Computed values

| Formula | Symmetry | Functional | Real part of the dielectric constant at a wavelength of 633 nm | Im(ε) at 633 nm |
|---|---|---|---|---|
| Ni3Se4 | R-3m | r2SCAN+rVV10 | -14 | 18 |
| Ag4InGa | C2/m | DFT-r2SCAN | -13 | 14 |
| W5Ir6Pt | Immm | DFT-r2SCAN | -0.38 | 38 |
| Zr3BP | Cmcm | DFT-r2SCAN | 5.7 | 21 |
| Mg3Ga11 | Immm | DFT-r2SCAN | -39 | 40 |
| LaMg3Ag2 | C2/m | DFT-r2SCAN | -11 | 14 |
| Pd5GaAs | P4/mmm | DFT-r2SCAN | -10 | 34 |
| BaAu2Sn2 | I4/mmm | DFT-r2SCAN | 3.4 | 20 |